Simulation summary

crystal & case & method & remark & result \\
\hline
amorphous Al2O3 surface with an OH density of 7.2 nm⁻² & bis(acetylacetonato)dioxomolybdenum adsorbed, 2.22 nm² cell & r²SCAN+rVV10 & includes a surface proton's move; one patch of a glass that a learned potential made; the slab has a lower form & difference in cell dipole moment, after minus before adsorption (positive if its positive end points outward) 0.90 e Å; zero-point energy correction to the adsorption energy 0.07 eV \\
bare ruthenium(0001) & H2 adsorbed on a full inhibitor layer of butyltrihydroxysilane (bound by Si(nBu)(OH)3 → SiC4H11O3* + ½ H2; 5.1 per nm²), 1.57 nm² cell & r²SCAN+rVV10 & - & difference in cell dipole moment, after minus before adsorption (positive if its positive end points outward) -0.02 e Å; ΔΦ 0.01 eV; zero-point energy correction to the adsorption energy 0.15 eV; ΔS_ads (harmonic, 250 °C, 1 bar) -123 J/(mol K) \\
amorphous HfO2 surface with an OH density of 6.7 nm⁻² & (cyclopentadienyl)indium adsorbed, 1.19 nm² cell & r²SCAN+rVV10 & one patch of a glass that a learned potential made & difference in cell dipole moment, after minus before adsorption (positive if its positive end points outward) -0.12 e Å; zero-point energy correction to the adsorption energy 0.01 eV; ΔS_ads (harmonic, 250 °C, 1 bar) -151 J/(mol K) \\
bare cobalt(0001) & H2O adsorbed on a full inhibitor layer of 3-hexyne (bound by hexyne → C6H9* + ½ H2; 3.4 per nm²), 1.47 nm² cell & r²SCAN+rVV10 & - & difference in cell dipole moment, after minus before adsorption (positive if its positive end points outward) -0.21 e Å; ΔΦ 0.25 eV; zero-point energy correction to the adsorption energy 0.04 eV; ΔS_ads (harmonic, 250 °C, 1 bar) -96 J/(mol K) \\
AlN(0001), with NH2 on three in four of the top Al atoms and NH3 on the rest, carrying the product of Mo(cht)(CO)3 → Mo(cht)(CO)2* + CO & H2 adsorbed, 1.00 nm² cell & r²SCAN+rVV10 & the polar slab has an unscreened field & difference in cell dipole moment, after minus before adsorption (positive if its positive end points outward) 0.00 e Å; zero-point energy correction to the adsorption energy 0.05 eV; ΔS_ads (harmonic, 250 °C, 1 bar) -64 J/(mol K) \\
disordered RuO2 layer on Ru(0001), with 3.8 OH per nm² (a model of ruthenium's native oxide), carrying the product of O-H* + Mo(NMe2)4 → O-Mo(NMe2)3* + HNMe2 & H2 adsorbed, 1.57 nm² cell & r²SCAN+rVV10 & one patch of a glass that a learned potential made; the precursor's own reaction is doubtful & difference in cell dipole moment, after minus before adsorption (positive if its positive end points outward) -0.04 e Å; ΔΦ 0.05 eV; zero-point energy correction to the adsorption energy 0.05 eV; ΔS_ads (harmonic, 250 °C, 1 bar) -67 J/(mol K) \\
α-cristobalite SiO2(101) with 4.9 Si-H per nm² & (cyclopentadienyl)tris(dimethylamido)hafnium adsorbed, 1.63 nm² cell & r²SCAN+rVV10 & - & difference in cell dipole moment, after minus before adsorption (positive if its positive end points outward) 0.06 e Å; zero-point energy correction to the adsorption energy 0.04 eV; ΔS_ads (harmonic, 250 °C, 1 bar) -211 J/(mol K) \\
Si(100)-2×1 fully covered by H–Si–Si–NH2 dimers with the same orientation along the row & Mo(CO)6 adsorbed, 1.18 nm² cell & r²SCAN+rVV10 & - & difference in cell dipole moment, after minus before adsorption (positive if its positive end points outward) 0.00 e Å; zero-point energy correction to the adsorption energy 0.02 eV; ΔS_ads (harmonic, 250 °C, 1 bar) -173 J/(mol K) \\
pristine TiN(100) & H2 adsorbed on a full inhibitor layer of butanoic acid (bound by nPrCOOH → C4H7O2* + ½ H2; 5.6 per nm²), 1.78 nm² cell & r²SCAN+rVV10 & - & difference in cell dipole moment, after minus before adsorption (positive if its positive end points outward) 0.02 e Å; ΔΦ -0.02 eV; zero-point energy correction to the adsorption energy 0.03 eV; ΔS_ads (harmonic, 250 °C, 1 bar) -55 J/(mol K) \\
Si-H/NH-terminated β-Si3N4(0001) (6.0 and 6.0 nm⁻², respectively) & bis(ethylcyclopentadienyl)ruthenium adsorbed, 1.50 nm² cell & r²SCAN+rVV10 & - & difference in cell dipole moment, after minus before adsorption (positive if its positive end points outward) 0.08 e Å; zero-point energy correction to the adsorption energy 0.01 eV; ΔS_ads (harmonic, 250 °C, 1 bar) -181 J/(mol K) \\
amorphous MoO3 with 4.1 OH per nm² (a model of molybdenum's native oxide), carrying the product of O-H* + Ru(acac)2(CO)2 → O-Ru(acac)(CO)2* + Hacac & H2 adsorbed, 1.46 nm² cell & r²SCAN+rVV10 & one patch of a glass that a learned potential made; the precursor's own reaction is doubtful & difference in cell dipole moment, after minus before adsorption (positive if its positive end points outward) -0.02 e Å; zero-point energy correction to the adsorption energy 0.05 eV; ΔS_ads (harmonic, 250 °C, 1 bar) -67 J/(mol K) \\
bare tungsten(110) & H2 adsorbed on a full inhibitor layer of 1-hexyne (bound by BuCCH → C6H9* + ½ H2; 5.4 per nm²), 1.48 nm² cell & r²SCAN+rVV10 & - & difference in cell dipole moment, after minus before adsorption (positive if its positive end points outward) 0.00 e Å; ΔΦ 0.01 eV; zero-point energy correction to the adsorption energy 0.07 eV; ΔS_ads (harmonic, 250 °C, 1 bar) -88 J/(mol K) \\
θ-TaN(0001) surface with NH at full coverage in place of the next N layer & Mo(CO)6 adsorbed, 0.89 nm² cell & r²SCAN+rVV10 & - & difference in cell dipole moment, after minus before adsorption (positive if its positive end points outward) -0.10 e Å; ΔΦ 0.21 eV; zero-point energy correction to the adsorption energy 0.01 eV; ΔS_ads (harmonic, 250 °C, 1 bar) -164 J/(mol K) \\
bare molybdenum(110) & H2 adsorbed on a full inhibitor layer of methanesulfonic acid (bound by MeSO3H → CH3SO3* + ½ H2; 5.9 per nm²), 1.54 nm² cell & r²SCAN+rVV10 & - & difference in cell dipole moment, after minus before adsorption (positive if its positive end points outward) -0.02 e Å; ΔΦ 0.02 eV; zero-point energy correction to the adsorption energy 0.17 eV; ΔS_ads (harmonic, 250 °C, 1 bar) -123 J/(mol K) \\
amorphous WO3 with 4.1 OH per nm² (a model of tungsten's native oxide) & H2O adsorbed on a full inhibitor layer of 3-hexyne (bound by hexyne + H* → C6H11*; 2.7 per nm²), 1.46 nm² cell & r²SCAN+rVV10 & one patch of a glass that a learned potential made & difference in cell dipole moment, after minus before adsorption (positive if its positive end points outward) -0.11 e Å; zero-point energy correction to the adsorption energy 0.08 eV; ΔS_ads (harmonic, 250 °C, 1 bar) -133 J/(mol K) \\
Cu2O(100) with 5.6 bridging OH per nm² (a model of copper's native oxide), carrying the product of O-H* + WF6 → O-WF5* + HF & H2 adsorbed, 1.43 nm² cell & r²SCAN+rVV10 & - & difference in cell dipole moment, after minus before adsorption (positive if its positive end points outward) -0.01 e Å; zero-point energy correction to the adsorption energy 0.06 eV; ΔS_ads (harmonic, 250 °C, 1 bar) -76 J/(mol K) \\
bare Cu(111) & (1-ethyl-1,4-cyclohexadiene)(ethylbenzene)ruthenium adsorbed, 1.48 nm² cell & r²SCAN+rVV10 & - & difference in cell dipole moment, after minus before adsorption (positive if its positive end points outward) 0.94 e Å; ΔΦ -1.15 eV; zero-point energy correction to the adsorption energy -0.06 eV; ΔS_ads (harmonic, 250 °C, 1 bar) -189 J/(mol K) \\
SiC (4H polytype, (0001) surface, one OH bound to each top Si) & bis(ethylbenzene)molybdenum adsorbed, 0.98 nm² cell & r²SCAN+rVV10 & an electron probably moves on adsorption; on the hexagonally stacked one of this polytype's two terraces & difference in cell dipole moment, after minus before adsorption (positive if its positive end points outward) 0.04 e Å; zero-point energy correction to the adsorption energy 0.03 eV; ΔS_ads (harmonic, 250 °C, 1 bar) -196 J/(mol K) \\
amorphous InGaZnO4 surface with an OH density of 6.9 nm⁻² & tetrakis(ethylmethylamido)hafnium adsorbed, 2.33 nm² cell & r²SCAN+rVV10 & includes a rearrangement of the surface; one patch of a glass that a learned potential made; the adsorbed molecule has a nearly broken bond; the slab has a lower form & difference in cell dipole moment, after minus before adsorption (positive if its positive end points outward) 0.19 e Å; zero-point energy correction to the adsorption energy 0.12 eV; ΔS_ads (harmonic, 250 °C, 1 bar) -278 J/(mol K) \\
pristine TiC(100) & MoOCl4 adsorbed, 1.21 nm² cell & r²SCAN+rVV10 & - & difference in cell dipole moment, after minus before adsorption (positive if its positive end points outward) -0.93 e Å; ΔΦ 1.44 eV; zero-point energy correction to the adsorption energy 0.03 eV; ΔS_ads (harmonic, 250 °C, 1 bar) -207 J/(mol K) \\
clean β-Mo2N-type tetragonal W2N(001) & tetrakis(dimethylamido)hafnium adsorbed, 1.46 nm² cell & r²SCAN+rVV10 & the slab has a lower form & difference in cell dipole moment, after minus before adsorption (positive if its positive end points outward) 0.68 e Å; ΔΦ -0.87 eV; zero-point energy correction to the adsorption energy 0.12 eV; ΔS_ads (harmonic, 250 °C, 1 bar) -321 J/(mol K) \\
wurtzite CoO(0001) with 5.7 bridging OH per nm² (a model of cobalt's native oxide) & H2O adsorbed on a full inhibitor layer of butylphosphonic acid (bound by BuPO3H2 → PC4H10O3* + H*; 2.8 per nm²), 1.40 nm² cell & r²SCAN+rVV10 & includes a rearrangement of the surface & difference in cell dipole moment, after minus before adsorption (positive if its positive end points outward) -0.31 e Å; zero-point energy correction to the adsorption energy 0.12 eV; ΔS_ads (harmonic, 250 °C, 1 bar) -155 J/(mol K) \\
m-ZrO2(-111) hydroxylated with 4.5 bridging OH nm⁻² & tricarbonyl(cycloheptatriene)molybdenum adsorbed, 1.33 nm² cell & r²SCAN+rVV10 & a lower, reacted state exists; includes a rearrangement of the surface & difference in cell dipole moment, after minus before adsorption (positive if its positive end points outward) 0.49 e Å; zero-point energy correction to the adsorption energy 0.04 eV; ΔS_ads (harmonic, 250 °C, 1 bar) -204 J/(mol K) \\
Si0.5Ge0.5(100) surface with each dimer's Si bearing OH and its Ge bearing H, on alternate sides of the dimer row & bis(ethylcyclopentadienyl)ruthenium adsorbed, 1.22 nm² cell & r²SCAN+rVV10 & one random arrangement of the alloy & difference in cell dipole moment, after minus before adsorption (positive if its positive end points outward) 0.31 e Å; zero-point energy correction to the adsorption energy 0.03 eV; ΔS_ads (harmonic, 250 °C, 1 bar) -183 J/(mol K) \\
amorphous TiO2 with 4.1 OH per nm², carrying the product of Ru(acac)2(CO)2 → Ru(acac)2(CO)* + CO & H2 adsorbed, 1.46 nm² cell & r²SCAN+rVV10 & one patch of a glass that a learned potential made & difference in cell dipole moment, after minus before adsorption (positive if its positive end points outward) 0.01 e Å; zero-point energy correction to the adsorption energy 0.07 eV; ΔS_ads (harmonic, 250 °C, 1 bar) -81 J/(mol K) \\
hydroxyl-covered wurtzite ZnO(0001) (bridging OH coverage 5.6 nm⁻²) & tetrakis(ethylmethylamido)hafnium adsorbed, 1.08 nm² cell & r²SCAN+rVV10 & includes a rearrangement of the surface; the polar slab has an unscreened field & difference in cell dipole moment, after minus before adsorption (positive if its positive end points outward) -0.77 e Å; zero-point energy correction to the adsorption energy 0.17 eV; ΔS_ads (harmonic, 250 °C, 1 bar) -326 J/(mol K) \\